hexagonal gallium nitride, Co(Ga) center, charge -1, spin 3/2, about C3v symmetry, nucleus: Ga with 4 N at 1.91 to 1.97 Å, 3.17 Å from the atom with the most spin, mean of 3 alike; hybrid DFT (HSE06) (remark: the isotropic part lacks core polarization); A_iso(⁶⁹Ga) 3.25 MHz; ⁶⁹Ga anisotropic hyperfine parameter b (A∥ = a + 2b) 0.62 MHz
InGaZnO4 (P2/m), Si on Ga's site next to a vacancy of In, Ga and Zn ordered in rows, charge -1, spin 1/2, on the In site with 6 O at a mean 2.19 Å, about C1 symmetry, nucleus: Ga with 5 O at 1.87 to 2.15 Å, 4.79 Å from the atom with the most spin; hybrid DFT (HSE06) (remark: the isotropic part lacks core polarization); A_iso(⁶⁹Ga) -3.65 MHz; ⁶⁹Ga anisotropic hyperfine parameter b (A∥ = a + 2b) 0.23 MHz
β-gallium oxide (C2/m, monoclinic), O(i) center, charge +1, spin 1/2, about C1 symmetry, nucleus: Ga with 6 O at 1.92 to 2.06 Å, 2.94 Å from the atom with the most spin; PBEsol on HSE06 geometries (remark: the isotropic part lacks core polarization); A_iso(⁶⁹Ga) -22.9 MHz; ⁶⁹Ga anisotropic hyperfine parameter b (A∥ = a + 2b) 0.11 MHz
zinc-blende GaAs (F-43m), N on As's site next to a vacancy of As, charge 0, spin 1/2, about C1 symmetry, nucleus: Ga with 3 As at 2.49 to 2.60 Å and 1 Ga at 2.90 Å, 4.12 Å from the atom with the most spin; r2SCAN on HSE06 geometries (remark: this charge is never the stable one; the isotropic part lacks core polarization; in a test radical the isotropic part was over 25% off the all-electron value); A_iso(⁶⁹Ga) 315 MHz; ⁶⁹Ga anisotropic hyperfine parameter b (A∥ = a + 2b) 8.00 MHz